Computed values

Compound; Space group; System; Theory; Resistivity from phonons at 300 K (in the basal plane) [μΩ cm]; Resistivity from phonons at 300 K (along c) [μΩ cm]; Electron-phonon coupling constant λ; Electrons' mean free path at 300 K [nm]
trigonal Lu3Sb2S; P-3m1; cell parameters taken from Sc3Sb2S; GGA-PBEsol; 21.20; 39.82; 0.288; 9.599
hexagonal Y3ZnGa3Ge2; P-62m; -; r²SCAN; 57.47; 53.51; 0.396; 5.641